With MACE-MPA-0 (machine-learned potential), we obtain for BaSrZrTiO$_{6}$ (Pm, No. 6) a volume of 13.9 Å³/atom.
With PBE, we obtain for a (110)-oriented surface of AlTaO$_{4}$ (C2/m, No. 12) (10.9 Å slab) an ionization energy of 6.97 eV.
With LDA, we obtain for a (001)-oriented surface of Ti$_{3}$GaAl$_{2}$ (P2/m, No. 10) (6.9 Å slab) (remark: doubtful: it includes the strain energy of another functional's geometry) a surface energy of 1.96 J/m2.
With revPBE, we obtain for the (111) surface of Rh (Fm-3m) (10.9 Å film) (remark: doubtful: it includes the strain energy of another functional's geometry) a surface energy of 1.82 J/m2.
With HSE06@PBE, we obtain for Sn substituting for B in a sheet of BN (under +1.6% of biaxial strain in its plane, 1 in 16) (remark: doubtful) an electron affinity of 4.48 eV.
With MACE-MPA-0 (machine-learned potential), we obtain for N at a substitutional site in lonsdaleite (C) (P6$_{3}$/mmc, No. 194) (substitution level 1/48) a substitution energy of 1.20 eV.
With rev-vdW-DF2, we obtain for a S atom occupying a Sb lattice site (next to 6 Au and 3 Ca) in Ca$_{3}$Au$_{3}$PSb$_{2}$ (P$\bar{6}$, No. 174) (25% S-doped) a density of states within about 0.4 eV of the Fermi level of 0.186 states/eV per atom.
With PBEsol, we obtain for TiSiO$_{4}$ (F$\bar{4}$3m, No. 216) a lattice constant a of 7.905 Å.
Calculations on a Sc atom occupying a Ti lattice site in TiAl (P$\bar{6}$m2, No. 187) (substitution level 1/18) with MACE-MPA-0 (machine-learned potential) yield a substitution energy of 0.32 eV.
With MACE-MPA-0 (machine-learned potential), we obtain for neutral Cu at an interstitial site in ordered Sn$_{0.375}$Ge$_{0.625}$ (Amm2, No. 38) (32-atom supercell, Ge-rich conditions) a formation energy of 0.96 eV.
With PBE+D3(BJ), we obtain for a (010)-oriented surface of In$_{3}$PAsSb (Imm2, No. 44) (8.9 Å slab) (remark: doubtful: it includes the strain energy of another functional's geometry) a surface energy of 0.61 J/m2.
Calculations on a (11$\bar{2}$0)-oriented surface of PdTe$_{2}$ (P$\bar{3}$m1, No. 164) (4.0 Å slab) with PBE yield a work function of 3.80 eV.